Calculated properties

- AuAsO₄ (C2/c), point defect Asᵢ: DFT-HSE06 (3+/+) CTL above the VBM 0.23 eV, (3+/+) CTL below the CBM 3.48 eV
- Al₂CaBa₂As₄ (C2/m), point defect V_As, crystallographic site 4i, (x, y, z) = (0.47, 0, 0.25): DD-RSH-CAM (remark: further charges may be stable) (+/0) CTL above the VBM 0.89 eV, (+/0) CTL below the CBM 0.01 eV
- chalcopyrite zinc tin nitride (I-42d), (001) surface plane, Sn (out of ZnSn) termination above 2 N, from the bulk band edges: DFT-HSE06 EA 4.50 eV
- Sr₂GeSe₂S₂ (Ama2), (010) surface plane, half a layer of Sr termination above S: r2SCAN+rVV10 outward displacement of the outermost Sr atoms relative to the slab centre -0.49 Å
- sapphire (alumina), C_Al-V_Al associate: DFT-r2SCAN (remark: C_Al–v_Al(-4) may not be converged; v_Al can rearrange into a lower defect) E_bind (C_Al′ + V_Al′′′ → (C_Al–V_Al)′′′′, energy cost of separating the pair) -0.39 eV
- Hf₃GeO₈ (P-43m), point defect Sb_Ge: DFT-HSE06 (+/−) CTL above the VBM 4.19 eV, (+/−) CTL below the CBM 1.92 eV
- fergusonite terbium niobate, (110) surface plane, TbO termination above O, from the bulk band edges: DFT-HSE06 (remark: 4f levels left out) EA 1.07 eV
- HfZrO4 (Pc), interstitial O, an ordered alloy: PBE0 (remark: the host may rearrange around O_i(+2)) (2+/0) CTL above the VBM 1.33 eV